Computed values

We ran AM05 on tetragonal Sr2CuWO6 in I4/m and found that its net moment is 0.1 μB per atom.
When monoclinic Au2Ag3Pd3In2 in Pm (Pm-type order, 42% pairs of dissimilar atoms) is calculated with GGA-PBEsol, the energy of formation is -0.1 eV per atom.